First-principles data

Calculations on a neutral Nb vacancy (site 2 of 2) in TaNb3N4 [Imm2] (32-atom cell) with r²SCAN yield a mean radial displacement of the defect's first coordination shell (positive outward) of 0.037 Å and a max. displacement of host atoms of 0.077 Å.
Calculations on the (11-20) surface of MnBi [P63/mmc] (4.3 Å film) with GGA-PBE yield an E_surf of 0.56 J m⁻².
With GGA-PBE, we obtain for a (001) surface slab of lanthanum bismuthide (about 10 Å thick, with Lu for the outermost La) an avg. NN distance r_NN of 3.176 Å, a thickness excluding van der Waals radii of 6.694 Å and a distance from a substituted site to the nearest host atom in the film of 3.012 Å.
Calculations on an isolated sheet of WSSe [P-3m1, No. 164] (1 layer) with LDA (remark: doubtful) yield an electron affinity of 3.46 eV.
Calculations on the (110) surface of HfCoSi [F-43m] (8.2 Å film) with r2SCAN+rVV10 (remark: doubtful: it includes the strain energy of another functional's geometry) yield an E_surf of 2.13 J m⁻².
Calculations on the neutral sodium vacancy in Suzuki-type Na6MnCl8 (30-atom cell) with GGA-PBEsol yield a computed largest eigenvalue gap in the neighborhood of the Fermi level of 1.465 eV and a computed gap between the highest occupied and lowest unoccupied levels of 0.000 eV.
With GGA-PBE, we obtain for the (110) facet of cobalt nickel silicide (Co2NiSi6) [Immm, No. 71] (9.2 Å film) (remark: doubtful) a mean density of states in a window of roughly ±0.2 eV centred on E_F of 0.360 states/eV per atom.
Calculations on tetragonal tungsten disilicide(001) surface [I4/mmm, No. 139] (7.8 Å film) with GGA-PBE yield a mean density of states in a window of roughly ±0.2 eV centred on E_F of 0.606 states/eV per atom.
Calculations on the neutral palladium vacancy in lithium palladium oxide (Li2PdO2) [Immm, No. 71] (45-atom cell) with optB88-vdW (remark: doubtful: the moment doesn't fit the electron count, so bands are partly filled on this k-mesh) yield a computed largest eigenvalue gap in the neighborhood of the Fermi level of 1.093 eV and a computed gap between the highest occupied and lowest unoccupied levels of 0.000 eV.
Calculations on silver replacing copper in cubic Laves phase MgCu2 (1 in 16) with SevenNet-l3i5 (machine-learned potential) yield an energy of substitution of 0.18 eV.
With GGA-PBEsol, we obtain for rock salt lithium bromide(001) surface [Fm-3m, No. 225] (13.5 Å film) an ionization potential (IP) of 6.58 eV.
With r²SCAN, we obtain for MnP-type palladium monogermanide(010) surface (3.6 Å film) an avg. NN distance r_NN of 2.510 Å, a distance between the top and bottom atomic planes of the slab of 2.662 Å and a minimum interatomic distance of 2.510 Å.
Calculations on an isolated sheet of hafnium zirconium sulfide (HfZr2S6) with GGA-PBE yield an electron affinity of 5.23 eV.
Calculations on SRO(001) surface [Pnma, No. 62] (11.2 Å film) with GGA-PBE (remark: doubtful: differences from other cells or methods may come from unequal k-meshes, smearings or other settings) yield a largest local spin magnetic moment μ_spin of 1.019 Bohr magnetons.
Calculations on a neutral Sn-on-Te antisite in SnTe [R-3m] (under +0.75% of biaxial strain in the (0001) plane, 32-atom cell, Te-rich) with MACE-MPA-0 (machine-learned potential) yield an E_f of 1.77 eV.
Calculations on the neutral tellurium vacancy (next to 2 Bi and 1 Sb) in a sheet of BiSbTe3 (20-atom cell, from the pure elements) with GGA-PBEsol yield an E_f of 1.26 eV.